Calculated properties

Within r2SCAN, the GaTaSc (001) surface (P4/nmm) (14.9 Å thick) is found to have an average nearest-neighbor distance of 2.804 Å, a film thickness t from the outermost nuclear positions of 12.51 Å and a minimum nearest-neighbour distance of 2.776 Å.